Computed values

According to r2SCAN+rVV10, a sheet of AgBiOCl2 [Cmcm] (1 layer) has an E_vac − E_CBM of 3.63 eV.
At the DFT (PBE) level, the Co2NiSi6 (11-20) surface [No. 164] (thickness t = 3.8 Å) shows a surface energy σ of 1.50 J m-2.
According to DFT (PBEsol), the Sc2AlN3 (100) surface [No. 36] (thickness t = 5.3 Å) has an E_vac − E_CBM of 2.05 eV.
According to MACE-MPA-0 (machine-learned potential), the (010) surface of Sr3P4 [Fdd2] (12.9 Å film) has a surface energy σ of 0.60 J m-2.